At the SOGGA11-X level, Ca2CuAgTe2F2 [#115] shows a theoretical band gap Eg of 4.1 eV.
According to r²SCAN, InAl4PSb4 [#82] has a mean atomic volume of 28 Å³/atom.
At the r²SCAN level, neutral gallium on the nickel site (next to 6 Al and 2 Ga) in Ni6GaAl5 [#65] (36-atom supercell) shows an average outward displacement of the defect's nearest neighbors of 0.104 Å and a max. displacement of host atoms of 0.123 Å.
According to PBEsol+DMFT, the (110) face of NiAu2Zn [#99] (thickness t = 4.0 Å) has a highest long-lived on-site d-electron moment in the paramagnetic (PM) phase of 0.313 μ_B, a maximum instantaneous local moment of a d shell of 0.968 μ_B and a quasiparticle mass enhancement of 1.864.
According to SevenNet-l3i5 (machine-learned potential), a substitutional thallium impurity at the indium site (site 3 of 3) in Sr2AuIn3 [#8] (site fraction 1/12) has an energy of substitution of 0.2 eV.
At the r²SCAN level, Te substituting for I (3-fold site) in Cs2Li3I5 [C2/m] (20% Te) shows a net spin magnetization integrated over the cell of 1 μ_B and a maximum site-projected spin moment of 0.490 μ_B.
According to r²SCAN, a substitutional gallium impurity at the indium site in Pd7In [#225] (site fraction 1/4) has an energy of substitution of 0.0 eV.
At the GW (G₀W₀@r2SCAN) level, YLF (lithium yttrium tetrafluoride) shows a theoretical smallest valence-to-conduction band gap at the same k-point of 11.66 eV. Experimentally, it has a band gap of 10.0 eV (scheelite).
According to GGA-PBEsol, Y3NiIn2Ga3 [P-62m] has an elastic constant C33 of 132.9 GPa, an elastic constant C44 of 73.95 GPa, a νH of 0.259, a longitudinal acoustic velocity (polycrystalline average) of 4.465 km s⁻¹, a vt (polycrystal) of 2.547 km s⁻¹ and a Debye temperature from elastic constants of 307.6 K.
According to HSEsol, the (11-20) face of KPrS2 [#166] (thickness t = 4.1 Å) (remark: doubtful: this k-mesh is coarse for a metal) has an EA of 1.6 eV.
According to r²SCAN, a substitutional zinc impurity at the cobalt site (site 1 of 7) in Co7Pd4Ni3 [#156] (3.57% Zn doping) has an a of 2.596 Å, a lattice parameter c of 29.11 Å, an avg. dopant–NN distance (12 neighbors) of 2.546 Å and a volumetric strain based on volume per atom of 0.501 %.
At the r²SCAN level, the (110) surface of Zr5Rh4Cu [P4/mmm] (4.6 Å film) shows a work function Φ of 3.8 eV.
At the r2SCAN+rVV10 level, a neutral missing nickel atom (site 1 of 4) in ZrNi8Zn3 [#156] (36-atom supercell) shows a mean density of states in a window of roughly ±0.4 eV centred on EF of 0.931 states/eV per atom.
At the mTASK level, AgGaP2Se4S2 [#5] shows a CBM effective mass of 0.42 mₑ.
According to HSE06+D3(BJ), a substitutional chlorine impurity at the sulfur site (site 1 of 2) in zirconium disulphide (ZrS2) [#186] (site fraction 1/16) has a theoretical largest energy gap near the Fermi level of 1.301 eV and a theoretical gap between the highest occupied and lowest unoccupied levels of 0.000 eV. When undoped ZrS2 (phase not stated) is measured, the band gap is 1.68 eV (indirect).
According to B1WC, a substitutional rhodium impurity at the germanium site in half-Heusler TiPtGe [#216] (site fraction 1/8) (remark: doubtful) has a net spin magnetization integrated over the cell of 0.250 μ_B and a maximum site-projected spin moment of 0.178 μ_B.
At the PET-OMat-S (machine-learned potential) level, Cs2TeCl4Br2 [#139] shows a mean atomic volume of 37 Å³/atom.
According to r²SCAN, a neutral missing thallium atom in Tl2Fe3S4 [#12] (36-atom supercell) has a mean density of states in a window of roughly ±0.4 eV centred on EF of 0.428 states/eV per atom, a near-EF spin polarization of -18.03 %, a net spin magnetization integrated over the cell of 46.53 μ_B and a maximum site-projected spin moment of 3.415 μ_B.
At the GGA-PBEsol level, Ca3PtZn3 [#2] shows a mean density of states in a window of roughly ±0.4 eV centred on EF of 0.600 states/eV per atom.
At the DFT-LDA level, a substitutional copper impurity at the platinum site in orthorhombic platinum monosilicide [#62] (12.5% Cu doping) shows a mean density of states in a window of roughly ±0.4 eV centred on EF of 0.269 states/eV per atom.
According to BEEF-vdW, a substitutional platinum impurity at the nickel site in BaNiSnGe2 [#107] (site fraction 1/5) has a mean density of states in a window of roughly ±0.4 eV centred on EF of 0.416 states/eV per atom.
According to GGA-PBEsol, Pb3GeSn8S8Te2Se2 [#8] has a CBM effective mass of 0.55 mₑ.
At the GGA-PBEsol level, the (110) face of SrCa2Al [#123] (thickness t = 8.0 Å) shows a work function Φ of 2.9 eV.
At the HSEsol level, the (10-10) face of Ti3Co2Au3 [#189] (thickness t = 11.8 Å) shows a theoretical band gap Eg of 0.0 eV.
According to BLYP, the (101) face of PtAl4Ge [#123] (thickness t = 13.8 Å) has a theoretical band gap Eg of 0.0 eV.
According to HSE, Ga3PAsSb [#31] has a theoretical largest energy gap near the Fermi level of 0.907 eV and a theoretical gap between the highest occupied and lowest unoccupied levels of 0.907 eV.
At the r²SCAN level, InGa2Al3P6 [#5] shows a formation energy of -0.6 eV per atom.
According to BEEF-vdW, a substitutional gold impurity at the zinc site in Cu2ZnGeSTe3 [#8] (site fraction 1/4) has a mean density of states in a window of roughly ±0.4 eV centred on EF of 0.265 states/eV per atom.
According to HSE, Zr3TaSi2 [Fmm2] has a mean density of states in a window of roughly ±0.4 eV centred on EF of 0.350 states/eV per atom.
According to r2SCAN+rVV10, a neutral missing cobalt atom in shandite-type Co3Sn2Se2 (28-atom supercell) (remark: doubtful) has a net spin magnetization integrated over the cell of 13.33 μ_B.
At the MS0 level, TiPt3Se8 [#164] shows a mean density of states in a window of roughly ±0.4 eV centred on EF of 0.197 states/eV per atom.
At the r²SCAN level, a substitutional germanium impurity at the aluminum site (site 3 of 4) in GaAl2N2P [#1] (site fraction 1/8) shows an energy of substitution of 3.5 eV.